Computed values

When LiGdO2 (No. 12) is calculated with r2SCAN, the magnetization M is 0.00 μB/atom. We ran r2SCAN on LiSc2Ge2 (P4/mbm) and found that its magnetization M is 0.00 μB/atom. We ran r2SCAN on KPdReO5 (Imma) and found that its magnetization M is 0.02 μB/atom. When Li4As2O7 (C2) is calculated with PBE, the magnetization M is 0.00 μB/atom.